Simulation summary

r2SCAN run on InGaZnO4 in the amorphous state, In atom (bonded to 5 O at 2.00 to 2.38 Å), sample 3, generated by quenching, no defect introduced (remark: such values missed their lab check, which had only other elements; a learned potential made the glass) finished: ¹¹⁵In NMR quadrupolar coupling parameter C_Q = 224 MHz, EFG asymmetry parameter η = 0.55